Computed values

formula & space group & case & theory & remark & result \\
\hline
(010) Pb$_5$S$_4$Se surface & C2/m & film 4.3 angstroms in thickness & PBE0@PBE & - & electron affinity (EA) 2.61 eV \\
In$_2$B$_3$N$_5$ & Imm2 & - & PET-OMAD-S (machine-learned potential) & - & mean atomic volume 8.9 Å3/atom \\
orthorhombic WMo2ReSe8 & #44 & selenium-site phosphorus (PSe) (site 3 of 4), doped with 6.25% phosphorus & r2SCAN+D3(BJ) & - & average DOS within approximately ±0.4 eV of the Fermi level 0.217 states/eV per atom \\
LiAg$_4$Cl$_5$ & P$\bar{1}$ & - & PBE & - & lattice parameter along the a axis 3.891 Å; b lattice parameter 6.791 Å; c 8.776 Å; calculated density 4.818 g/cm3; average nearest-neighbour interatomic distance 2.721 Å; mean nearest-neighbour (NN) distance of lithium for a coordination number of 6 2.671 Å \\
Hf$_3$Ge$_4$Si$_2$ & C222 & - & rev-vdW-DF2 & - & average DOS within approximately ±0.4 eV of the Fermi level 0.379 states/eV per atom \\
(100) CaMnFeAs$_2$ surface & I$\bar{4}$m2 & film 5.7 angstroms in thickness & PBEsol & - & average DOS within approximately ±0.2 eV of the Fermi level 0.745 states/eV per atom; spin polarization near E$_F$ 6.24 %; largest atomic spin magnetic moment 2.867 μB \\
KLi$_4$NbO$_5$ & P$\bar{1}$ & - & PBEsol & - & E$_f$ -2.31 eV atom⁻¹ \\
HfZrH$_4$ & Imma & - & r2SCAN+D3(BJ) & - & average DOS within approximately ±0.4 eV of the Fermi level 0.199 states/eV per atom \\
CaBGeP & P4/nmm & (100) surface, 8.0 Å film & PBEsol & - & average nearest-neighbour interatomic distance 2.189 Å; separation of the film's two opposite outermost atomic planes 6.368 Å; separation of the closest pair of atoms 1.818 Å \\
(110) TaNbC$_2$ surface & P4/mmm & film 4.4 angstroms in thickness & MACE-MPA-0 (machine-learned potential) & - & surface energy σ 1.86 J m⁻² \\
Pb$_3$CdTe$_4$ & R$\bar{3}$m & neutral lead-on-tellurium antisite defect (next to 6 Pb), supercell size: 32 atoms, reference: pure elements & LDA & doubtful: it includes the strain energy of another functional's geometry & formation energy 1.89 eV \\
Na$_2$CuTiS$_4$ & P$\bar{6}$m2 & tantalum at the titanium position, site fraction 1/4 & PBEsol & - & energy of substitution 0.65 eV \\
TiSi & Cmmm & niobium at the titanium position, doped with 25% niobium & PBE & - & average DOS within approximately ±0.4 eV of the Fermi level 0.614 states/eV per atom \\
HgZnSeTe & P3m1 & - & PET-OMAD-S (machine-learned potential) & - & lowest q = 0 optical phonon frequency ν$_{opt}$ (minus sign if imaginary) 23.78 cm-1 \\
(010) Ga$_3$Al$_3$As$_3$Bi$_2$Sb surface & Cm & film 12.8 angstroms in thickness & LAK & doubtful: it includes the strain energy of another functional's geometry & surface energy σ 0.45 J m⁻² \\
M'-LuTaO4 & P2/c & (010) surface, 16.2 Å film & PBEsol & - & average nearest-neighbour interatomic distance 1.959 Å; separation of the film's two opposite outermost atomic planes 15.36 Å; separation of the closest pair of atoms 1.848 Å \\